At the r²SCAN level, a Ga atom (bonded to 4 O; 2.84 Å from the defect) at interstitial H (charge +1; as a hydroxyl; nearest metals In at 2.6 Å, In at 2.6 Å, In at 2.7 Å, Ga at 2.8 Å and Ga at 2.8 Å) in amorphous InGaZnO4 of low density (5.53 g/cm³) (remark: not checked against measurements; a learned potential made the glass; includes a lasting rearrangement of the glass; without the cell's charged background, about 0.2 eV higher per unit of positive charge; with the core hole its sign may differ) shows an initial-state Ga 1s core-level shift (CLS) from the mean Ga binding energy in the defect-free film of 0.39 eV and an initial-state chemical shift of the Ga 1s XPS binding energy from the same atom's defect-free value of -0.14 eV.

According to r²SCAN, a Ga atom (with a share of the trapped electrons; neighbours O at 1.88, 1.94 and 1.95 Å; nearest metal Ga at 2.43 Å; 3.97 Å from the defect) at interstitial H (charge -1; as a hydroxyl; nearest metals Ga at 2.4 Å, Ga at 2.4 Å, Ga at 2.5 Å, Ga at 2.8 Å and Ga at 3.2 Å) in Ga₂O₃ in the amorphous phase (remark: not checked against measurements; a learned potential made the glass; metals trap two of the electrons, and in HSE06 such forms are almost never as stable as charge +1; includes a lasting rearrangement of the glass; without the cell's charged background, about 0.2 eV higher per unit of positive charge; with the core hole its sign may differ) has an initial-state Ga 1s core-level shift (CLS) from the mean Ga binding energy in the defect-free film of -0.46 eV and an initial-state chemical shift of the Ga 1s XPS binding energy from the same atom's defect-free value of -0.13 eV.